Ti3VTe8 in R-3m, no. 166, neutral N in an interstitial position (N_i), 24-atom cell | GAM | density of states within about 0.4 eV of the Fermi level: 0.567 states/eV per atom | spin polarisation near the Fermi level: 24.93 % | net spin moment of the cell: 2.514 μB | largest spin moment on one atom: 1.743 μB
(11-20)-oriented SrCa2N2 surface in P-3m1, no. 164, 7.9 Å film | r2SCAN+rVV10 | calculated smallest direct gap: 0.858 eV